Calculated properties

| Crystal | Space group | Case | Functional | Remark | Result |
|---|---|---|---|---|---|
| Ba2PtO2F2 | #139 | - | revTPSS | - | DOS near E_F (about ±0.2 eV) 0.420 states/eV per atom |
| Sc6RuTe2 | #189 | -1.5% uniaxial strain along [1-100] | DFT (PBEsol) | doubtful: the cells may differ in a second way, such as a distortion that only some of them made, so their differences needn't come from the stated change | DOS near E_F (about ±0.2 eV) 1.006 states/eV per atom |
| K2LaRuO6 | #225 | - | r2SCAN meta-GGA | - | DOS near E_F (about ±0.2 eV) 0.483 states/eV per atom |
| MgLu3Rh3Cu2 | Amm2 | +0.8% biaxial strain in the (001) plane | r2SCAN meta-GGA | - | DOS near E_F (about ±0.2 eV) 0.401 states/eV per atom; strain energy per atom 0.906 meV per atom; average in-plane stress (tensile positive) 1.190 GPa |
| MgSn2HgTe4 | P2/m | - | LAK | - | DOS near E_F (about ±0.2 eV) 0.296 states/eV per atom |
| WMn2B4 | #71 | +3% biaxial strain in the (010) plane | r2SCAN meta-GGA | - | DOS near E_F (about ±0.2 eV) 0.365 states/eV per atom; spin polarization near E_F -8.01 %; largest local magnetic moment (spin contribution) 2.523 μB |
| VRuFe2 | #123 | - | PBEsol+SOC | - | DOS near E_F (about ±0.2 eV) 1.061 states/eV per atom; largest local magnetic moment (spin contribution) 1.244 μB; maximum absolute site-resolved orbital moment m_orb 0.040 μB |
| BaMoSe3 | Pm-3m | - | r2SCAN meta-GGA | - | DOS near E_F (about ±0.2 eV) 0.691 states/eV per atom |
| Mn6BGe2 | #189 | +0.5% uniaxial strain along [11-20] | r2SCAN meta-GGA | - | DOS near E_F (about ±0.2 eV) 0.473 states/eV per atom; spin polarization near E_F -37.55 %; largest local magnetic moment (spin contribution) 3.375 μB; strain energy per atom 0.180 meV per atom; σ (uniaxial, tension positive) 0.990 GPa |
| Rh4CoSi2 | #166 | - | AM05 | - | DOS near E_F (about ±0.2 eV) 1.016 states/eV per atom; spin polarization near E_F -53.07 %; largest local magnetic moment (spin contribution) 1.727 μB |
| MnRhNiZn | #47 | - | r2SCAN meta-GGA | - | DOS near E_F (about ±0.2 eV) 0.359 states/eV per atom; spin polarization near E_F -11.21 %; largest local magnetic moment (spin contribution) 3.867 μB; m_L (most magnetic element) 0.008 μB |
| VCo2 | #71 | on the lattice of VPt2 | r2SCAN meta-GGA | doubtful | DOS near E_F (about ±0.2 eV) 0.922 states/eV per atom; average v_F 3.000 10⁵ m/s; spin polarization near E_F -33.49 %; modulus of rigidity (Hill average) 52.77 GPa; polycrystalline Young's modulus (Hill) 111.2 GPa; largest local magnetic moment (spin contribution) 1.868 μB |
| BaNiPb2 | #63 | - | vdW-DF3-opt2 | - | DOS near E_F (about ±0.2 eV) 0.683 states/eV per atom |
| Zr5IrGa2 | #139 | - | r2SCAN meta-GGA | - | DOS near E_F (about ±0.2 eV) 0.664 states/eV per atom; modulus of rigidity (Hill average) 46.41 GPa; polycrystalline Young's modulus (Hill) 123.9 GPa; elastic modulus C11 192.6 GPa; elastic modulus C12 102.8 GPa; elastic modulus C13 99.43 GPa |
| CrB-type TaB | - | - | SOGGA | - | DOS near E_F (about ±0.2 eV) 0.206 states/eV per atom; average v_F 6.761 10⁵ m/s |
| NiAu3In | #107 | +2% biaxial strain in the (100) plane, other dimensions held | DFT (PBEsol) | - | DOS near E_F (about ±0.2 eV) 0.564 states/eV per atom; strain energy per atom 10.62 meV per atom; average in-plane stress (tensile positive) 4.960 GPa |